{"formula": "glassy InGaZnO₄", "case": "reaction In-O + H2O → In-OH + H-O of one molecule with one In-O bond, at one 2.13 Å bond picked for a low transition state, with the attacked In bonded to 5 O, and the leaving O to 1 Ga and 2 In at angles of 94° and 120° to the bond, before the molecule comes", "xc": "r2SCAN+rVV10", "remark": "a learned potential made the glass", "Bader charge on the attacked In atom [e]": 1.90, "Bader effective charge of the departing O atom [e]": -1.28}